First-principles data

Calculations on the reaction Al-O + HF → Al-F + H-O of one molecule with one Al-O bond in amorphous-phase Zr2Al2O7 (one site selected for a low-lying product, d(Al–O) = 1.76 Å, ∠Al–O–Al = 116° and 141° involving this bond, attacked Al with 4 O neighbors, leaving O with 3 Al) with r²SCAN+rVV10 (remark: a learned potential made the glass) yield a calculated Eg (Γ point, unreacted cell without the molecule) of 4.17 eV.

Calculations on an O atom (bonded to C, and to Zr of the surface; accepting an H bond from O) of intact adsorbed acetylacetone (enol) on hydroxylated monoclinic ZrO2(-111), with 4.5 bridging OH per nm² (coverage 0.75 per nm²) with r²SCAN+rVV10 (remark: at best metastable, as a reacted form is lower; a bond of the surface opens) yield an oxygen–carbon bond length of 1.38 Å, an O–Zr bond length to the surface of 2.13 Å, a r(H···A) as hydrogen-bond acceptor from O–H of 1.50 Å and a vertical distance above the highest heavy atom of the adsorbate-free surface of 0.4 Å.

Calculations on GaN (P63mc) with Ge on 2.08% of the Ga sites (9.2×10²⁰ cm⁻³) (periodic array of neutral dopants, at the undoped r2SCAN lattice, no spin-orbit coupling) with LAK on r²SCAN geometries (remark: not checked against measurements) yield an εF − εc for the undoped host with a jellium background at matched electron concentration of 1.137 eV.

With DD-r²SCAN, we obtain for v_O in beta-gallium oxide (space group C2/m) (on O bonded to 3 Ga at 1.91 Å on average, magnetization 1 μB per cell at charge +1 and 0 μB per cell at charge 0, not the lowest-energy form at charge 0) (remark: one charge is never the lowest (negative U); such values missed their lab check) a relaxation energy in charge state +1, from the equilibrium geometry of charge state 0 of 1.45 eV, a Huang–Rhys factor on the q = +1 potential energy surface, starting from the q = 0 structure of 51, an effective vibrational quantum ħΩ at charge +1 along the generalized coordinate Q between charge states +1 and 0 of 25 meV, a relaxation energy in charge state 0, from the equilibrium geometry of charge state +1 of 1.29 eV, a Huang–Rhys factor on the q = 0 potential energy surface, starting from the q = +1 structure of 43 and an effective vibrational quantum ħΩ at charge 0 along the generalized coordinate Q between charge states +1 and 0 of 25 meV.